Computed values

| crystal | space group | system | functional | result |
|---|---|---|---|---|
| Na$_4$MoO$_4$(SO$_4$) | F222, #22 | - | an optimally tuned hybrid with spin-orbit coupling | theoretical band gap E$_g$ 7.7 eV |
| Li$_3$Ir$_2$Si$_6$ | P3m1, #156 | - | DFT (r2SCAN) | V/N 15 Å3/atom |
| LiLaSn$_2$ | Cmcm, #63 | no spin | DFT (r2SCAN) | mass per unit volume 6.28 g cm⁻³; atomization energy per atom 3.72 eV/atom; N(E$_F$) 0.262 per eV per atom |
| GdPt8Sn | P4/m | - | DFT (PBE) | total magnetic moment per atom 0.0 Bohr magnetons per atom |